Compound  Space group  Case  experimental value  Functional  Remark  Result
S4 Sn1 Ta1  -  two-dimensional structure  -  WC  doubtful  average DOS within approximately ±0.4 eV of the Fermi level 0.306 states/eV per atom
CaNi2P2  I4/mmm  neutral Ca-on-Ni antisite, 25-atom cell, from the pure elements  -  MACE-MPA-0 (machine-learned potential)  -  defect formation energy 2.17 eV
Al2 As1 In1 Sb2  Cm  (010) surface plane, t_film = 8.7 Å  -  r²SCAN  -  calculated bandgap energy 1.19 eV
Ga1 In3 N4  P3m1  -  -  GGA-PBEsol  -  calculated energy gap between occupied and unoccupied states 0.000 eV
Ga2SiTe  P3m1  (11-20) surface, 8.3 Å film  -  GGA-PBE  -  ionisation energy 4.90 eV
Hf2ZrS4Se2  C2/m  sheet, 1 layer  -  PBE+D3(BJ)  -  cleavage energy 0.40 J/m²
Cl8 Hf1 Zr1  P2  -  -  optB88-vdW  doubtful  hole effective mass (harmonic mean over directions) 1.797 m0
Ag1 In1 Li2  F-43m  substitutional Cu on the Ag site (Cu_{Ag}), sublattice concentration 1/8  -  DFT-LDA  -  average DOS within approximately ±0.4 eV of the Fermi level 0.333 states/eV per atom
P2-NaCoO2  P63/mmc  Mn substituting for Co, 1 in 8  -  GGA-PBE  -  lattice constant a 2.932 angstrom; lattice constant c 10.51 angstrom; mean distance between the dopant and its 6 nearest neighbours 1.961 angstrom; change in cell volume per atom 0.842 %
S1 Se1 Sn1  P2_1/m  two-dimensional structure, 1L  -  r2SCAN+D3(BJ)  -  cleavage energy 0.28 J/m²
B4 MgSe  -  (11-20) surface plane, t_film = 8.4 Å  bulk MgSe (zincblende, F-43m): band gap 4.0 eV  GGA-PBEsol  -  calculated bandgap energy 2.83 eV
Al1 Ga1 P2  P3m1  (11-20) surface plane, t_film = 7.7 Å  -  TPSS  -  ionisation energy 5.74 eV
Ge2 N8 Si3 Sn1  Pm  -  -  PBE+D3  -  calculated largest eigenvalue gap in the neighborhood of the Fermi level 2.439 eV; calculated energy gap between occupied and unoccupied states 2.439 eV
Ba2BiTaO6  Pm  neutral H interstitial, 30-atom cell, from the pure elements  -  rev-vdW-DF2  doubtful: it includes the strain energy of another functional's geometry  defect formation energy 1.50 eV
ZrPtS2Se2  -  Cl substituting for Se (next to 1 Pt and 2 Zr) in a sheet, 25% Cl  -  GGA-PBEsol  doubtful  work function Φ 5.83 eV
C1 Ge1 Si2  R3m  -  -  GGA-PBEsol  -  lattice constant a 3.345 angstrom; lattice constant c 18.15 angstrom
Bi1 Sb3 Se3 Te3  Cm  -  -  PBE+D3  -  heat of formation -0.23 eV/atom
PtCoO2  R-3m  (11-20) surface, 8.6 Å film  -  GGA-PBE  -  average nearest-neighbor distance 1.912 angstrom; film thickness measured between the outermost atomic centers 7.109 angstrom; shortest interatomic distance 1.861 angstrom
ZrTiN2  R-3m  (11-20) surface, 4.7 Å film  -  GGA-PBE  -  work function Φ 3.08 eV
O4 Si1 Sn1  P-42_1m  (100) surface plane, t_film = 9.1 Å  -  PBE+D3(BJ)  -  calculated minimum direct band gap 1.868 eV
Al3 As1 Ga3 Sb5  P1  neutral As on the Ga site (As_{Ga}) (next to 1 As and 3 Sb), 24-atom cell, chemical potentials of the pure elements  -  DFT-LDA  doubtful  defect formation energy 1.37 eV
Al1 As5 Ga2 In2  R3m  neutral As on the Ga site (As_{Ga}) (site 2 of 2), simulation box of 40 atoms  -  revPBE  -  calculated energy gap between occupied and unoccupied states 0.000 eV
Ge2 Ti1 Zr1  P-6m2  (11-20) surface plane, t_film = 5.9 Å  -  GGA-PBEsol  -  work function Φ 4.10 eV
Ge3 Si7  Imm2  neutral Si on the Ge site (Si_{Ge}) (site 1 of 2), supercell of 30 atoms, under silicon-rich conditions  -  PBE+rVV10L  doubtful: it includes the strain energy of another functional's geometry  defect formation energy -0.01 eV